First-principles data

Task: estimate the r2SCAN meta-GGA result for Cr on Mg's site in MgZnO2 (Pmc21) (an ordered alloy).
Answer: net atomic charge of Cr from Bader analysis, defect charge state +3 2.11 e, net atomic charge of Cr from Bader analysis, defect charge state +2 2.00 e, net atomic charge of Cr from Bader analysis, defect charge state +1 1.79 e and net atomic charge of Cr from Bader analysis, defect charge state 0 1.42 e